Q: What does RPBE//rev-vdW-DF2 give for SiHI₂(ads) on CoSi₂(111) (Si-term., 3.6 CO/nm² preadsorbed) (lateral cell area: 1.12 nm²) (remark: the same calculation in rev-vdW-DF2 missed its lab check on clean surfaces; an adsorbed state may be short-lived)?
A: The ΔΔE_ads vs. clean surface (positive = weaker binding) is 0.52 eV.